With r2SCAN meta-GGA, we obtain for a sheet of PbBi2Se4 (+3% uniaxial strain in its plane, at right angles to a shortest lattice vector, other dimensions held) an orientationally averaged effective hole mass (harmonic average) of 0.838 m_0, a strain-induced change in total energy of 5.367 meV per atom and a uniaxial stress (tension positive) of 2.653 N/m. Calculations on TiGeSi2O8 (space group Immm) (+1% biaxial strain in the (100) plane) with GGA-PBEsol yield an orientationally averaged effective hole mass (harmonic average) of 1.569 m_0, a strain-induced change in total energy of 2.245 meV per atom and a mean in-plane stress (negative in compression) of 4.078 GPa. With GGA-PBEsol, we obtain for Sc2Ti2O7 (space group C2/m) (+1.5% uniaxial strain along [100]) (remark: doubtful) an orientationally averaged effective hole mass (harmonic average) of 1.412 m_0. Calculations on Hf1 O6 Sn1 Sr2 (space group I4/m) with GGA-PBE (remark: doubtful) yield an orientationally averaged effective hole mass (harmonic average) of 2.025 m_0. With rev-vdW-DF2, we obtain for PbCdBr4 (space group P2/m) an orientationally averaged effective hole mass (harmonic average) of 1.179 m_0, a G_Hill of 8.15 GPa, a Hill-averaged Young's modulus of 21.13 GPa and a polycrystalline Poisson's ratio ν (Hill average) of 0.296. Calculations on MgZnSi2N4 (space group Pc) (at 20 GPa) with AM05 yield an orientationally averaged effective hole mass (harmonic average) of 1.087 m_0. Calculations on Ge2Sb2STe4 (space group R3m) with vdW-DF-C09 yield an orientationally averaged effective hole mass (harmonic average) of 0.560 m_0. Calculations on rhombohedral CsGeBr3 (space group R3m) (on the lattice of CsGeCl3) with PBE+D3 (remark: doubtful: the gap is so narrow that the bands may be inverted) yield an orientationally averaged effective hole mass (harmonic average) of 0.024 m_0. With TPSS, we obtain for Ge1 O4 Si1 (space group P21) ((100) biaxial strain, ε = -1.2%) an orientationally averaged effective hole mass (harmonic average) of 2.801 m_0. Calculations on Pb2 S3 Zn1 (space group P3m1) with GGA-PBE yield an orientationally averaged effective hole mass (harmonic average) of 0.711 m_0. Calculations on O8 Sn3 Zr1 (space group P2) with GGA-PBE yield an orientationally averaged effective hole mass (harmonic average) of 2.898 m_0. Calculations on AlF3 (space group Pm-3m) with r2SCAN meta-GGA (remark: doubtful) yield an orientationally averaged effective hole mass (harmonic average) of 2.229 m_0.